formula & space group & method & remark & calculated band gap [eV] \\
\hline
Pb₄Se₃S & Pm3̄m & HSE06 & without spin-orbit coupling & 0.57 \\
GaGe₂As & R3m & HSE06 & - & 0.93 \\
GaAlSi₂As₂ & P6₃mc & an optimally tuned hybrid with spin-orbit coupling & - & 1.80 \\
LaBiHf₂O₇ & P4₃ & HSE06 & - & 4.63 \\
GdLuO₃ & Ibca & HSE06 & - & 5.10 \\
AgHgCdInS₄ & I4̄ & HSE06 & - & 1.31 \\
NF₃ & F23 & HSE06 & - & 8.62 \\
Pt₅ZnAs & P4/mmm & r2SCAN & - & 0.00 \\
PbSb₂Te₄ & R3̄m & HSE06+D3 & - & 0.41 \\
Mg17HgSi9 & P31m & HSE06 & - & 0.31 \\
NaLiCu₂Sn₄Te₄Se₂ & P3m1 & HSE06 & - & 0.92 \\
Mn₃GaO₆ & Ia3̄ & HSE06 & - & 2.88 \\
Mo2SiSe2S4 & P-3m1 & HSE06 & - & 1.32 \\
KTaSe₂ & P6₃/mmc & HSE06 & - & 1.10 \\
NaPbZrVO₆ & R3m & DD-RSH-CAM with spin-orbit coupling & - & 3.51 \\
RuPoSe & Pca2₁ & optB86b-vdW & - & 0.00 \\
Ti₃WC₄ & C2/m & PBEsol & - & 0.00 \\
GeSbSe & P222₁ & r2SCAN+D4 & - & 1.12 \\
Ag₂HgSiSe₃S & Cm & HSE06+D3 & - & 1.17 \\
Zr₂B₂Bi & R3̄m & rev-vdW-DF2 & - & 0.00 \\
TlNbO2Cl2 & Amm2 & HSE06 & - & 3.33 \\
MgZnTe2 & P3m1 & r2SCAN+rVV10 & - & 1.38 \\
BSb₃N & P2 & r2SCAN & - & 0.00 \\
MgPtO₃ & R3̄ & DD-RSH-CAM with spin-orbit coupling & - & 4.87 \\
Cu₂BeSnSe₄ & I4̄ & HSE06 & - & 1.20 \\
MoBO₃ & P6̄2c & r2SCAN & - & 2.44 \\
Li3Sn3S8 & R-3m & r2SCAN+rVV10 & - & 0.00 \\
ZnSn₂O₃ & Imm2 & TASK & - & 2.74 \\
cristobalite-type BPO₄ & I4̄ & DD-r2SCANH & - & 12.16 \\
Mg₃VO₄ & R3̄m & r2SCAN+U & - & 2.46 \\
Mg₂Ga₂WO₄(OH)₂Se₂ & P3m1 & r2SCAN+rVV10 & - & 1.63 \\
LuYInSbO₇ & Imma & HSE06 & - & 3.91 \\